DFT results

DFT (r2SCAN) gives Ir$_2$ZnIn$_2$ in C2/c a resistivity times mean free path along worst axis of 33.9 ×10⁻¹⁶ Ω m².

DFT (r2SCAN) gives Sc3Pd12Sn in P4/mmm a resistivity times mean free path along worst axis of 20.0 ×10⁻¹⁶ Ω m².

DFT (r2SCAN) gives Ni2Rh2Zn in C2/m a resistivity times mean free path along worst axis of 16.2 ×10⁻¹⁶ Ω m² and a spin polarisation of current of 47 %.

DFT (r2SCAN) gives NpAsS in P21/m a resistivity times mean free path along worst axis of 530 ×10⁻¹⁶ Ω m² and a spin polarisation of current of -52 %.

DFT (r2SCAN) gives Ni$_9$GaSn$_2$ in P4/mmm a resistivity times mean free path along worst axis of 56.0 ×10⁻¹⁶ Ω m².

DFT (r2SCAN) predicts that TiTaGaN in P-6m2 has a resistivity times mean free path along worst axis of 33.8 ×10⁻¹⁶ Ω m².

DFT (r2SCAN) gives La3Pd2Al7 in R-3m a resistivity times mean free path along worst axis of 23.5 ×10⁻¹⁶ Ω m².

DFT (r2SCAN) gives Sr$_2$MgPd$_3$Ga$_4$ in P$\bar{4}$m2 a resistivity times mean free path along worst axis of 21.4 ×10⁻¹⁶ Ω m².

DFT (r2SCAN) predicts that Ca$_2$RhPdN in P4/mmm has a resistivity times mean free path along worst axis of 33.2 ×10⁻¹⁶ Ω m².

DFT (r2SCAN) predicts that Mo$_2$AlSi$_3$ in P4mm has a resistivity times mean free path along worst axis of 37.7 ×10⁻¹⁶ Ω m².

DFT (r2SCAN) gives RhPd2In4 in I4/mmm a resistivity times mean free path along worst axis of 10.8 ×10⁻¹⁶ Ω m².

DFT (r2SCAN) predicts that Mg$_2$Rh$_5$SiP$_2$ in P4/mbm has a resistivity times mean free path along worst axis of 36.2 ×10⁻¹⁶ Ω m².

DFT (r2SCAN) predicts that V$_4$WRu$_3$ in Pmmm has a resistivity times mean free path along worst axis of 12.5 ×10⁻¹⁶ Ω m² and a spin polarisation of current of 15 %.

DFT (r2SCAN) gives YPd$_7$Ga$_2$ in I4/mmm a resistivity times mean free path along worst axis of 30.1 ×10⁻¹⁶ Ω m².

DFT (r2SCAN) predicts that CaNi$_2$Al$_9$ in P6/mmm has a resistivity times mean free path along worst axis of 19.9 ×10⁻¹⁶ Ω m².

DFT (r2SCAN) predicts that MnIr$_3$ in I4/mmm has a resistivity times mean free path along worst axis of 18.9 ×10⁻¹⁶ Ω m².

DFT (r2SCAN) gives Mg$_5$PdIn$_6$ in Immm a resistivity times mean free path along worst axis of 11.5 ×10⁻¹⁶ Ω m².

DFT (r2SCAN) gives IrZn$_2$Ga in P6$_3$/mmc a resistivity times mean free path along worst axis of 13.4 ×10⁻¹⁶ Ω m².

DFT (r2SCAN) gives Sc$_2$Mn$_4$Si$_3$C$_3$ in C2/c a resistivity times mean free path along worst axis of 38.9 ×10⁻¹⁶ Ω m² and a spin polarisation of current of 4 %.

DFT (r2SCAN) predicts that Ca$_2$MgIn$_5$ in I4/mmm has a resistivity times mean free path along worst axis of 14.6 ×10⁻¹⁶ Ω m².

DFT (r2SCAN) gives Ca$_2$NiIn$_3$ in Pmm2 a resistivity times mean free path along worst axis of 23.7 ×10⁻¹⁶ Ω m².

DFT (r2SCAN) predicts that LaY$_3$Mn$_4$Si$_4$ in P4mm has a resistivity times mean free path along worst axis of 360 ×10⁻¹⁶ Ω m².

DFT (r2SCAN) predicts that CaIn$_6$Sn in P4/mmm has a resistivity times mean free path along worst axis of 12.5 ×10⁻¹⁶ Ω m².

DFT (r2SCAN) predicts that CePt$_2$B in P6$_2$22 has a resistivity times mean free path along worst axis of 45.5 ×10⁻¹⁶ Ω m² and a spin polarisation of current of -24 %.